First-principles data

FeSb2O6 in P42/mnm, (100) surface, 4.7 Å film | r²SCAN | work function: 5.98 eV
Sc2TaNbO8 in Immm | MS-PBEl | harmonic average of the effective mass of holes over crystal directions: 2.142 m_0
Co5Ga4Ge in P4/mmm, (110) surface, 8.0 Å film | r²SCAN (remark: doubtful) | electronic DOS in a window of about ±0.2 eV centered on the Fermi energy: 0.417 states/eV per atom | spin polarisation of the electronic states near the Fermi level: 4.73 % | highest spin magnetic moment among all atomic sites: 1.481 μ_B
In4PAsSb2 in Amm2 | optPBE-vdW | Debye characteristic temperature from elastic data: 208.1 K
LaAl3S6 in R3 | PET-MAD-S 1.6 (machine-learned potential) | cell volume per atom: 19.6 Å³/atom
Mn2Au3Al in P4mm, (110) surface plane, 7.1 Å film | optB88-vdW | theoretical bandgap: 0.00 eV
Ru3Co in P-6m2 | r²SCAN | unit-cell parameter a: 2.677 Å | unit cell dimension c: 8.339 Å
Ir3Rh15Al16Ga2 in C2/m, close pair | PET-OMat-S (machine-learned potential) | E_int of the pair (< 0 for attraction): 0.001 eV
In2AsSb in P1, neutral Sb vacancy (site 2 of 2), 32-atom cell, from the pure elements | AM05 (remark: doubtful: it includes the strain energy of another functional's geometry) | formation enthalpy: 2.24 eV
SrNb6Sn6 in P6/mmm, neutral Sr on the Sn site (site 3 of 3), 26-atom cell, from the pure elements | optB88-vdW (remark: doubtful: it includes the strain energy of another functional's geometry) | formation enthalpy: 0.65 eV
Pd5Ni in R32 | HSE06 | electronic DOS in a window of about ±0.2 eV centered on the Fermi energy: 0.698 states/eV per atom | spin polarisation of the electronic states near the Fermi level: -71.77 % | highest spin magnetic moment among all atomic sites: 1.244 μ_B
Zr5TiZn6 in Cmmm, (010) surface plane, 6.9 Å film | LDA | work function: 4.27 eV
Ti3WZn2 in P4/mmm, Ga substituting for Zn, 1 in 8 | vdW-DF2 | electronic DOS in a window of about ±0.4 eV centered on the Fermi energy: 0.870 states/eV per atom
Nb5Se4 in I4/m, (110) surface plane, 7.0 Å film | HSE06 (remark: doubtful: the average over energy may be far from the value at the Fermi level itself, and can even change the other way) | electronic DOS in a window of about ±0.2 eV centered on the Fermi energy: 0.486 states/eV per atom
Pb3S2I2 in C2/m, (110) surface, 12.3 Å film | HSE06 | EA: 3.38 eV
MgLaZnIn2 in I-4m2 | r²SCAN | unit-cell parameter a: 4.531 Å | unit cell dimension c: 12.05 Å | crystallographic density D_x: 6.149 g/cc | average nearest-neighbor distance ⟨d_NN⟩: 2.925 Å | closest atom–atom distance: 2.777 Å
Ti8AlC4 in C2/m, neutral Al on the C site, 26-atom cell | r²SCAN | electronic DOS in a window of about ±0.4 eV centered on the Fermi energy: 0.640 states/eV per atom
La2Ni3P4 in P-4m2, neutral Ni vacancy (site 2 of 3), 36-atom cell, from the pure elements | LDA (remark: doubtful: it includes the strain energy of another functional's geometry) | formation enthalpy: 1.17 eV
YMgZn11 in P1, far pair | r²SCAN | minimum Mg–Mg separation: 4.278 Å
CuTi2Te4 in I4_1/amd, Sn-on-Ti substitution, 1 in 8 | r²SCAN | substitution energy E_sub: 1.71 eV
W2NiIr3Co2 in Pm | v2-sregTM | electronic DOS in a window of about ±0.4 eV centered on the Fermi energy: 0.759 states/eV per atom
Ba2AuSb in P4/mmm, Sr-on-Ba substitution, 12.5% Sr | PBEsol | electronic DOS in a window of about ±0.4 eV centered on the Fermi energy: 0.394 states/eV per atom
Ba4ZrTaRu2O12 in R-3m | MACE-MPA-0 (machine-learned potential) (remark: doubtful: the cell and its end members may not have kept one structure) | formation energy referenced to the R-3m phases of Ba4ZrRu3O12 and Ba4ZrTa3O12: -47.66 meV atom⁻¹
Nb2WSiGe5 in C2 | PBEsol | longitudinal sound speed in the polycrystalline material: 6.104 km s⁻¹ | speed of sound (shear waves, polycrystal): 3.712 km s⁻¹ | Debye characteristic temperature from elastic data: 492.0 K
fluorite-type PtSn2, W-on-Pt substitution, 1 in 8 | r²SCAN+SOC (remark: doubtful) | substitution energy E_sub: 3.18 eV
WReS3Se in Cm, sheet, 1 layer | rVV10 | theoretical bandgap: 0.00 eV
Li2MnI5 in Cm, neutral Li vacancy, 32-atom cell | r²SCAN+rVV10 (remark: doubtful: the moment doesn't fit the electron count, so bands are partly filled on this k-mesh) | M_tot per cell: 15.25 μ_B | highest spin magnetic moment among all atomic sites: 4.083 μ_B
Ba2YHfO6 in Fm-3m, neutral O vacancy, 40-atom cell, from the pure elements | SevenNet-0 (machine-learned potential) | formation enthalpy: -0.30 eV
mullite-type Bi2Al4O9, Ti-on-Al substitution (6-fold site), 1 in 8 | HSE06 | theoretical widest band gap in the vicinity of the Fermi level: 2.663 eV | theoretical HOMO-LUMO gap: 1.397 eV | M_tot per cell: 1 μ_B | highest spin magnetic moment among all atomic sites: 0.749 μ_B
Ag2CrGaF8 in Cmmm | r²SCAN+rVV10 | highest spin magnetic moment among all atomic sites: 2.520 μ_B
SnGeSi6 in P3m1, neutral interstitial O atom, 32-atom cell | r²SCAN | maximum host-atom displacement: 0.370 Å
RuIr4Co3 in P4/mmm, (110) surface plane, 3.7 Å film | r²SCAN | average nearest-neighbor distance ⟨d_NN⟩: 2.498 Å | z_max − z_min of the slab's atomic positions: 1.862 Å | closest atom–atom distance: 2.447 Å